DFT results

When Hf4Ta3Mo4Os intermetallic [R3m, no. 160] (wavelength: 633, thickness: 10) is calculated with r²SCAN, the colour coordinate b* is 1, the chroma in the L*a*b* color space is 1, the solar-weighted absorptance of a planar surface is 37 %, the T_vis (daylight, 10 nm thick film) is 11 %, the width of the hyperbolic energy window is 0.00 eV and the polarised reflectance contrast ΔR at 633 nm is 0 points. We ran r²SCAN on the scandium tungsten carbide ScWC2 [P6_3/mmc, no. 194] (wavelength: 633, thickness: 10) and found that its colour coordinate b* is -11, its chroma in the L*a*b* color space is 15, its solar-weighted absorptance of a planar surface is 55 %, its T_vis (daylight, 10 nm thick film) is 41 %, its width of the hyperbolic energy window is 0.00 eV and its polarised reflectance contrast ΔR at 633 nm is 3 points. We ran r²SCAN on rock-salt TaC [Fm-3m] (wavelength: 633, thickness: 10) and found that its colour coordinate b* is 29, its chroma in the L*a*b* color space is 29, its solar-weighted absorptance of a planar surface is 30 %, its T_vis (daylight, 10 nm thick film) is 46 %, its width of the hyperbolic energy window is 0.00 eV and its polarised reflectance contrast ΔR at 633 nm is 0 points. When the lithium bismuth oxide Li4Bi2O [Cmmm, no. 65] (wavelength: 633, thickness: 10) is calculated with r²SCAN, the colour coordinate b* is 1, the chroma in the L*a*b* color space is 7, the solar-weighted absorptance of a planar surface is 19 %, the T_vis (daylight, 10 nm thick film) is 72 %, the width of the hyperbolic energy window is 1.25 eV and the polarised reflectance contrast ΔR at 633 nm is 40 points. When Y2Sc4SiS5 [C2/m, no. 12] (wavelength: 555, thickness: 200) is calculated with PBEsol, the colour coordinate b* is -2, the chroma in the L*a*b* color space is 4, the solar-weighted absorptance of a planar surface is 48 %, the T_vis (daylight, 200 nm thick film) is 0.00 %, the width of the hyperbolic energy window is 0.00 eV and the polarised reflectance contrast ΔR at 555 nm is 2 points. We ran r²SCAN on Na2Nd3Te2Se3 [R3m, no. 160] (wavelength: 633, thickness: 10) and found that its colour coordinate b* is -5, its chroma in the L*a*b* color space is 5, its solar-weighted absorptance of a planar surface is 75 %, its T_vis (daylight, 10 nm thick film) is 78 %, its width of the hyperbolic energy window is 0.46 eV and its polarised reflectance contrast ΔR at 633 nm is 3 points. We ran r²SCAN on B19 WIr (wavelength: 1000, thickness: 10) and found that its colour coordinate b* is -4, its chroma in the L*a*b* color space is 4, its solar-weighted absorptance of a planar surface is 42 %, its T_vis (daylight, 10 nm thick film) is 19 %, its width of the hyperbolic energy window is 0.00 eV and its polarised reflectance contrast ΔR at 1000 nm is 6 points. When YTe3 [P21/m] (wavelength: 795, thickness: 10) is calculated with r2SCAN+rVV10, the colour coordinate b* is -2, the chroma in the L*a*b* color space is 2, the solar-weighted absorptance of a planar surface is 63 %, the T_vis (daylight, 10 nm thick film) is 48 %, the width of the hyperbolic energy window is 0.04 eV and the polarised reflectance contrast ΔR at 795 nm is 35 points. We ran r²SCAN on the sodium copper manganese telluride NaCuMn4Te6 [Cm, no. 8] (wavelength: 633, thickness: 10) and found that its colour coordinate b* is -8, its chroma in the L*a*b* color space is 10, its solar-weighted absorptance of a planar surface is 75 %, its T_vis (daylight, 10 nm thick film) is 79 %, its width of the hyperbolic energy window is 0.00 eV and its polarised reflectance contrast ΔR at 633 nm is 2 points. We ran r²SCAN on AuBe2 [Fd-3m] (wavelength: 633, thickness: 10) and found that its colour coordinate b* is 3, its chroma in the L*a*b* color space is 6, its solar-weighted absorptance of a planar surface is 41 %, its T_vis (daylight, 10 nm thick film) is 38 %, its width of the hyperbolic energy window is 0.00 eV and its polarised reflectance contrast ΔR at 633 nm is 0 points. When RhIr4 intermetallic [R-3m, no. 166] (wavelength: 633, thickness: 10) is calculated with r²SCAN, the colour coordinate b* is -1, the chroma in the L*a*b* color space is 1, the solar-weighted absorptance of a planar surface is 19 %, the T_vis (daylight, 10 nm thick film) is 9 %, the width of the hyperbolic energy window is 0.00 eV and the polarised reflectance contrast ΔR at 633 nm is 0 points. When CaY3Te4 [Pm-3m] (wavelength: 555, thickness: 200) is calculated with PBEsol, the colour coordinate b* is -18, the chroma in the L*a*b* color space is 18, the solar-weighted absorptance of a planar surface is 53 %, the T_vis (daylight, 200 nm thick film) is 6 %, the width of the hyperbolic energy window is 0.00 eV and the polarised reflectance contrast ΔR at 555 nm is 0 points. When the manganese hafnium sulfide MnHf4S8 [F-43m, no. 216] (wavelength: 555, thickness: 200) is calculated with r2SCAN+rVV10, the colour coordinate b* is -15, the chroma in the L*a*b* color space is 15, the solar-weighted absorptance of a planar surface is 71 %, the T_vis (daylight, 200 nm thick film) is 34 %, the width of the hyperbolic energy window is 0.00 eV and the polarised reflectance contrast ΔR at 555 nm is 0 points. When Ca5Sm2Rh [R-3m] (wavelength: 633, thickness: 10) is calculated with PBEsol, the colour coordinate b* is 8, the chroma in the L*a*b* color space is 9, the solar-weighted absorptance of a planar surface is 39 %, the T_vis (daylight, 10 nm thick film) is 47 %, the width of the hyperbolic energy window is 0.00 eV and the polarised reflectance contrast ΔR at 633 nm is 2 points. When MnCd2In4Pb2 intermetallic [C2/m, no. 12] (wavelength: 633, thickness: 10) is calculated with r²SCAN, the colour coordinate b* is 2, the chroma in the L*a*b* color space is 2, the solar-weighted absorptance of a planar surface is 20 %, the T_vis (daylight, 10 nm thick film) is 17 %, the width of the hyperbolic energy window is 0.00 eV and the polarised reflectance contrast ΔR at 633 nm is 4 points. When CaTi3N4 [R-3m] (wavelength: 555, thickness: 200) is calculated with PBEsol, the colour coordinate b* is -15, the chroma in the L*a*b* color space is 16, the solar-weighted absorptance of a planar surface is 49 %, the T_vis (daylight, 200 nm thick film) is 2 %, the width of the hyperbolic energy window is 0.09 eV and the polarised reflectance contrast ΔR at 555 nm is 4 points. We ran PBEsol on Ti4ON4 [I4/m, no. 87] (wavelength: 555, thickness: 200) and found that its colour coordinate b* is -8, its chroma in the L*a*b* color space is 8, its solar-weighted absorptance of a planar surface is 54 %, its T_vis (daylight, 200 nm thick film) is 1 %, its width of the hyperbolic energy window is 0.00 eV and its polarised reflectance contrast ΔR at 555 nm is 13 points. When TiW6Re3 intermetallic [P4/mmm, no. 123] (wavelength: 633, thickness: 10) is calculated with PBEsol, the colour coordinate b* is -2, the chroma in the L*a*b* color space is 4, the solar-weighted absorptance of a planar surface is 35 %, the T_vis (daylight, 10 nm thick film) is 20 %, the width of the hyperbolic energy window is 0.00 eV and the polarised reflectance contrast ΔR at 633 nm is 3 points. When the niobium nitride Nb5N6 [P6_3/mcm, no. 193] (wavelength: 633, thickness: 10) is calculated with PBEsol, the colour coordinate b* is 6, the chroma in the L*a*b* color space is 6, the solar-weighted absorptance of a planar surface is 50 %, the T_vis (daylight, 10 nm thick film) is 24 %, the width of the hyperbolic energy window is 0.00 eV and the polarised reflectance contrast ΔR at 633 nm is 10 points. We ran r²SCAN on Sc5CN4 [I4/m] (wavelength: 633, thickness: 10) and found that its colour coordinate b* is 4, its chroma in the L*a*b* color space is 5, its solar-weighted absorptance of a planar surface is 63 %, its T_vis (daylight, 10 nm thick film) is 54 %, its width of the hyperbolic energy window is 0.03 eV and its polarised reflectance contrast ΔR at 633 nm is 6 points. We ran r²SCAN on Ac2Te3S2 [Cmcm, no. 63] (wavelength: 633, thickness: 10) and found that its colour coordinate b* is 32, its chroma in the L*a*b* color space is 32, its solar-weighted absorptance of a planar surface is 39 %, its T_vis (daylight, 10 nm thick film) is 86 %, its width of the hyperbolic energy window is 2.27 eV and its polarised reflectance contrast ΔR at 633 nm is 66 points. When the iridium telluride IrTe2 [P-3m1, no. 164] (wavelength: 633, thickness: 10) is calculated with r2SCAN+D4, the colour coordinate b* is -6, the chroma in the L*a*b* color space is 6, the solar-weighted absorptance of a planar surface is 46 %, the T_vis (daylight, 10 nm thick film) is 31 %, the width of the hyperbolic energy window is 0.00 eV and the polarised reflectance contrast ΔR at 633 nm is 6 points. We ran r²SCAN on the cobalt titanium nitride CoTi4N3 [P6_3/mmc, no. 194] (wavelength: 555, thickness: 200) and found that its colour coordinate b* is 6, its chroma in the L*a*b* color space is 7, its solar-weighted absorptance of a planar surface is 39 %, its T_vis (daylight, 200 nm thick film) is 0.00 %, its width of the hyperbolic energy window is 0.00 eV and its polarised reflectance contrast ΔR at 555 nm is 8 points. When TiNiPt2 [P4/mmm] (wavelength: 633, thickness: 10) is calculated with r²SCAN, the colour coordinate b* is -4, the chroma in the L*a*b* color space is 4, the solar-weighted absorptance of a planar surface is 38 %, the T_vis (daylight, 10 nm thick film) is 8 %, the width of the hyperbolic energy window is 0.00 eV and the polarised reflectance contrast ΔR at 633 nm is 1 points.